compound & symmetry & measured & theory & remark & result \\
\hline
calcium pyroselenite (CaSe2O5) & C2/c & - & OFR2 & doubtful & electron effective mass 1.82 mₑ \\
dibismuth tetroxide (BiO2) & C2/c & optical gap 2.0 eV (monoclinic, powder, UV-Vis diffuse reflectance) & DFT-HSE06 & - & theoretical E_gap 2.3 eV \\
Zn2AuCdY4 & Pmm2 & - & DFT-HSE06 & doubtful: it includes the strain energy of another functional's geometry & formation energy -0.5 eV/atom \\
Ga2Al3NP4 & R3m & - & DFT-HSE06 & - & atomic volume 18 Å3/atom \\